DFT results

* bare Ni(100), etch step HF(g) → F (on 2 Ni) + H (on 2 Ni) (HF breaking its H-F bond), 0.96 nm² cell: r2SCAN+rVV10 (remark: not checked against measurements) adsorption energy before reaction (negative if bound) -0.33 eV, reaction energy (from the separated reactants to the product) -1.40 eV
* (101) face of α-cristobalite (SiO2) bearing 4.9 single silanols (≡Si–OH) per square nanometre, reaction O-As(NMe2)2* + H2O → O-As(NMe2)(OH)* + HNMe2 (co-reactant's ligand exchange; following O-H* + As(NMe2)3 → O-As(NMe2)2* + HNMe2; the grafted As is bonded to one O of the surface), 1.63 nm² supercell: r2SCAN+rVV10 (remark: not checked against measurements) adsorption energy before reaction (negative if bound) -0.80 eV, reaction energy (from the separated reactants to the separated products) 0.08 eV, reaction energy (from the separated reactants to the separated products, at the best site found) -0.27 eV, reaction energy (from the separated reactants to the adsorbed products, before desorption) 0.18 eV
* (0001)-oriented β-Si3N4 covered by OH and NH species at respective areal densities of 6.0 and 6.0 per nm², etch step (*N)2(*NH)Si(OH) + H2O(g) → (*N)(*NH)Si(OH)2 + *NH (H2O breaking the Si-N back bond (to *N), with a neighbouring group of the surface as the proton's relay), 1.50 nm² surface cell: HSE06-D3(BJ)//r2SCAN+rVV10 with a ωB97M-V cluster correction (remark: not checked against measurements; the surface is metastable, as it has a lower form) adsorption energy before reaction (negative if bound) -0.56 eV, reaction energy (from the separated reactants to the product) 0.72 eV
* otherwise H-covered 4H-SiC(000-1), reaction PH3(g) → PH2* + H* (dissociative adsorption) at two neighbouring top atoms (bare C and bare C), 0.98 nm² cell: HSE06-D3(BJ)//r2SCAN+rVV10 (remark: not checked against measurements) adsorption energy before reaction (negative if bound) -1.92 eV, reaction energy (from the separated reactants to the product) -4.27 eV
* fluorinated alpha-Al2O3(0001), 10.2 F/nm², ligand transfer F* + SnCl4 → Cl* + SnFCl3, which hands Cl to a top Al atom (originally bonded to 2 O and 2 F), 1.37 nm² surface cell: HSE06-D3(BJ)//r2SCAN+rVV10 (remark: not checked against measurements; the starting site has a lower form) adsorption energy before reaction (negative if bound) -0.72 eV, reaction energy (from the separated reactants to the separated products) 0.51 eV, reaction energy (from the separated reactants to the adsorbed products, before desorption) -0.62 eV, desorption energy of the gaseous product 1.13 eV
* otherwise hydrogen-covered germanium (110) surface, reaction GeCl2(g) → GeCl2* (addition to dangling bonds; the Ge atom bridges the two sites) at two bonded surface atoms (bare Ge and bare Ge), 1.36 nm² surface cell: RPBE//r2SCAN+rVV10 (remark: not checked against measurements; one of the step's bonds has already formed) adsorption energy before reaction (negative if bound) -0.19 eV
* otherwise H-covered Si(001)-2×1, reaction P(SiH3)3(g) → P(SiH3)2* + SiH3* (dissociative adsorption) at neighbouring atoms of two dimers in one row (bare Si and bare Si), 2.36 nm² cell: RPBE//r2SCAN+rVV10 (remark: not checked against measurements) adsorption energy before reaction (negative if bound) -0.39 eV, reaction energy (from the separated reactants to the product) -1.74 eV
* clean GaN(10-10), with one Sc atom in the nearest like top site that isn't bonded to the site, reaction Ga(CH3)3(g) → Ga(CH3)2* + CH3* (dissociative adsorption; Ga(CH3)2 goes to the N atom and CH3 to the Ga atom) at two bonded surface atoms (bare Ga and bare N), 1.32 nm² cell: r2SCAN+rVV10 (remark: not checked against measurements) adsorption energy before reaction (negative if bound) -2.05 eV, reaction energy (from the separated reactants to the product) -2.56 eV
* InF3(01-12) facet, ligand transfer F* + AlCl3 → Cl* + AlFCl2, which hands Cl to a top In atom (originally bonded to 6 F), 1.17 nm² surface cell: RPBE//r2SCAN+rVV10 (remark: not checked against measurements) adsorption energy before reaction (negative if bound) -1.11 eV, reaction energy (from the separated reactants to the separated products) -0.43 eV, reaction energy (from the separated reactants to the adsorbed products, before desorption) -0.66 eV, desorption energy of the gaseous product 0.23 eV
* clean (110)-oriented GaSb surface, reaction H2Se(g) → SeH* + H* (dissociative adsorption; SeH goes to the Ga atom and H to the Sb atom) at two bonded surface atoms (bare Ga and bare Sb), 1.58 nm² surface cell: HSE06-D3(BJ)//r2SCAN+rVV10 (remark: not checked against measurements) adsorption energy before reaction (negative if bound) -0.97 eV, reaction energy (from the separated reactants to the product) -1.12 eV
* chlorine-covered germanium (001) 2×1 surface, reaction Ge2H6(g) + Cl* → GeH3* + GeH3Cl(g) (exchange with a surface group; the two bonds swap partners) at a surface Sn atom next to Ge, 2.56 nm² surface cell: r2SCAN+rVV10 (remark: not checked against measurements) adsorption energy before reaction (negative if bound) -0.33 eV
* bare rutile GeO2(110) slab, etch step *GeCl2 + HCl(g) → *GeCl2-Cl + H (on 1 O) (HCl splitting its H-Cl bond; once the site has reacted with 2 HCl), 1.07 nm² surface cell: HSE06-D3(BJ)//r2SCAN+rVV10 (remark: not checked against measurements; sensitive to the slab's thickness) adsorption energy before reaction (negative if bound) -0.53 eV